Computed values

HgSeSn [P3m1] by r2SCAN+rVV10 => average Bader volume of Hg 29.3 Å^3, average Bader volume of Sn 23.6 Å^3, average Bader volume of Se 29.6 Å^3
Cl6CrGd [C2] by r2SCAN+U+rVV10 => average Bader volume of Gd 16.2 Å^3, average Bader volume of Cr 9.1 Å^3, average Bader volume of Cl 30.5 Å^3
Ag5CuLa6 [Cmmm] by r2SCAN => average Bader volume of La 24.8 Å^3, average Bader volume of Cu 26.5 Å^3, average Bader volume of Ag 30.1 Å^3
AgGaMg2S4 [I-42m] by r2SCAN => average Bader volume of Ag 22.8 Å^3, average Bader volume of Mg 6.3 Å^3, average Bader volume of Ga 12.4 Å^3, average Bader volume of S 32.2 Å^3
MgP4O11 [P21/c] by r2SCAN => average Bader volume of Mg 4.6 Å^3, average Bader volume of P 2.9 Å^3, average Bader volume of O 16.7 Å^3
PtC4N2H16Cl6 [Immm] by r2SCAN+rVV10 => average Bader volume of N 10.1 Å^3, average Bader volume of H 5.6 Å^3, average Bader volume of Pt 14.2 Å^3, average Bader volume of C 9.8 Å^3, average Bader volume of Cl 29.6 Å^3
SrPt [Cmcm] by r2SCAN => average Bader volume of Sr 19.5 Å^3, average Bader volume of Pt 33.4 Å^3
Sr6In5Ga [Cmmm] by r2SCAN => average Bader volume of Sr 21.8 Å^3, average Bader volume of In 44.2 Å^3, average Bader volume of Ga 40.5 Å^3
Ir2MoSi [P4/mmm] by r2SCAN => average Bader volume of Ir 17.4 Å^3, average Bader volume of Mo 13.6 Å^3, average Bader volume of Si 7.0 Å^3
BCo4Pr [P6/mmm] by r2SCAN => average Bader volume of Pr 17.8 Å^3, average Bader volume of Co 12.8 Å^3, average Bader volume of B 8.5 Å^3
CsK2Te2 [P2_1/m] by r2SCAN+rVV10 => average Bader volume of Cs 47.5 Å^3, average Bader volume of K 24.7 Å^3, average Bader volume of Te 64.0 Å^3
AuMgZr2 [P4mm] by r2SCAN => average Bader volume of Mg 9.3 Å^3, average Bader volume of Zr 22.0 Å^3, average Bader volume of Au 29.5 Å^3